Compound  Method  Remark  Highest zone-center phonon [cm⁻¹]
cubic strontium disilicide  DFT-r2SCAN  without LO-TO splitting  411